formula  space group  system  method  remark  result
an O vacancy near the interface of Al2O3 on In-terminated InP(001)  -  5.8 Å into the amorphous Al2O3 from interface 1, the upper cation-terminated (001) face of InP against Al2O3, at a site bonded to 3 Al  HSE06  one site in one model; one charge is only metastable; a nearby site is lower; a lower state of another sort isn't counted; not converged with the cell's size; a lower structure may be missing; this method missed its lab check  E(+2/0) − EV, with EV of amorphous Al₂O₃ 3.64 eV; separation between the amorphous Al₂O₃ conduction-band edge and the +2/0 trap level, EC − Et 1.80 eV
unsaturated Ge bond with Ge_2Si back-bonds near the SiO₂/Si₀.₂₅Ge₀.₇₅(001) interface, Si₀.₂₅Ge₀.₇₅ being strain-free  -  0.5 Å into the Si0.25Ge0.75 from interface 2, total charge +1, reaction: Ge-H → bare Ge + H in a nearby bond  HSE06  one path at one site in one model; a carrier stays in the bands, so the reacting atoms have another charge; this method missed its lab check  energy change of the reaction (products minus reactants) 1.44 eV
wurtzite AlN with 16.7% Zn and 16.7% Si on the cation sublattice  -  (0001)-oriented film at +1% biaxial strain, single Al₃₂Zn₈Si₈N₄₈ special quasirandom structure, lowest unconstrained polarization-switching path found for 48 formula units  LDA  not checked against measurements  ferroelectric switching energy barrier 91.3 meV per formula unit
non-crystalline In–Ga–Zn oxide with [In]:[Ga]:[Zn] = 10:1:1  -  O atom (bonded to 3 In at 2.09 to 2.18 Å), quenched sample no. 6, free of defects  LAK on r2SCAN geometries  such values missed their lab check; a learned potential made the glass  ¹⁷O quadrupolar coupling constant C_Q 2.24 MHz
(101) face of alpha-cristobalite SiO₂ carrying 4.9 hydroxyls per square nanometre as single silanols  -  C atom (in C6H18MoN3; bonded to 3 H and N; one of 6 alike) of the adsorbed product of the step O-H* + Mo(NMe2)4 → O-Mo(NMe2)3* + HNMe2, surface coverage 0.61 nm⁻²  PBEsol ΔSCF on r2SCAN+rVV10 geometries  not checked against measurements; the product may have lower forms  C 1s ΔEB vs. gas-phase Mo(NMe2)4 C bonded to 3 H and N 0.36 eV
MoCl5 adsorbed on hydroxylated monoclinic HfO2(001), with 7.6 bridging OH per nm²  -  coverage 0.95 per nm², reacted: split into MoCl4 (on Hf and O) and Cl (on Hf), 1 Mo-Cl bond opened  HSE06-D3//r2SCAN+rVV10  not checked against measurements; other products may be lower  reactive adsorption energy relative to the gas-phase molecule (negative = exothermic) -2.78 eV
Sn_4 on Ru(0001) with every fcc hollow filled by H  -  adsorbed without reacting with the surface  RPBE  the same calculation in r2SCAN+rVV10 missed its lab check; the heaped form may be barely stable, or a saddle  energy of the heaped or upright form relative to the flat-lying form 1.45 eV
single Co adatom at a type-A step edge (square microfacet) of Pd(111)  -  -  transition-state theory on r2SCAN+rVV10 with PBEsol's prefactor  this method missed its lab check on barriers; the adatom is metastable, as it's lower once it enters or rearranges the surface; the slab's magnetism may be an artefact  terrace diffusion hop rate per path at 25 °C 3.1e+10 s⁻¹; terrace diffusion hop rate per path at 100 °C 7.7e+10 s⁻¹
H-terminated Si(001)-(2×1) under −1.5% biaxial strain  -  neutral In atom on Si's site, 2.29 nm² supercell  r2SCAN+rVV10  this method missed its lab check  energy to move the atom from the ninth to the sixth atomic layer, negative if favourable -0.03 eV; segregation energy from the ninth atomic layer to the top atomic layer, with that site's H gone to the gas as ½ H2 (negative if favourable) -0.61 eV
hafnon (HfSiO₄)  -  phosphorus-silicon pair (PSi–SiHf), charge +1, atom: Si with 5 O at 1.75 to 1.88 Å and 1 Si at 2.56 Å, part of the defect  HSE06 ΔSCF on r2SCAN geometries  such values missed their lab check; the frozen core may make Si's shifts 10 to 20% too large  Si 2p binding energy shift with respect to the pristine bulk 2.79 eV
organosilicate glass (SiCOH) with one methyl group to each Si (modelled as Si22C22O33H66)  -  reaction Si-CH3 + H2S → Si-SH + CH4 of one molecule with one Si-CH3 bond, lowest found in a search over such bonds  r2SCAN+rVV10  this method missed its lab check on reaction energies; the glass is a bond-switching model  ΔEr (free gas + empty glass → reacted glass + free gaseous byproduct, < 0 if favorable) -0.81 eV
bare CoSi₂(111) slab whose topmost trilayer is Si–Co–Si  -  F atom (bonded to Mo, and to Si of the surface; one of 3 alike) of intact adsorbed MoF6, surface coverage 0.91 nm⁻²  r2SCAN+rVV10  partly dissociated, with a bond stretched by over 18%; at best metastable, as a reacted form is lower  F–Mo bond length 2.24 Å; d(F–Si_surf) 1.69 Å; vertical position with respect to the top non-H surface atom prior to adsorption 1.4 Å
inward diffusion of P at the Al-terminated RuAl(100) surface  -  1.4 P atoms/nm², from its most stable site on the surface to that 2.15 to 4.3 Å deep  rev-vdW-DF2 + harmonic transition-state theory  not checked against measurements; the saddle leads to a state with a displaced host atom  log₁₀[k(200 °C)/s⁻¹] -31.8; log₁₀[k(300 °C)/s⁻¹] -24.1; log₁₀[k(400 °C)/s⁻¹] -18.7
N on O's site in amorphous Ga-Zn oxide (Ga:Zn = 1:1)  -  at an O site originally bonded to Ga at 1.85 Å, Ga at 1.86 Å, Ga at 1.87 Å  HSE06 (relaxed in HSE06)  a learned potential made the glass; not checked against measurements, and a related check on crystals missed; the RPA puts such levels lower in energy; one site in one model  Ec − ε(+/-) 1.38 eV
TiB₂  No. 191  germanium diffusion by exchange with a vacancy, Ti-site substitutional–vacancy pair, vacancy also on the Ti site  PBEsol on r2SCAN geometries  not checked against measurements; may not be converged with the cell's size  solute–vacancy binding energy (positive = attractive) 0.61 eV
ZB InP  -  nitrogen-oxygen pair (NP–OP), defect charge +1, Cs point symmetry  PBEsol at r2SCAN's lattice  the structure may be metastable in r2SCAN  length of the shortest N–In bond at the defect center in a supercell of 64 lattice sites with single-k-point sampling 2.169 Å; mean O–In distance over 3 neighbors of the defect O atom in a 64-site cell with one k-point 2.209 Å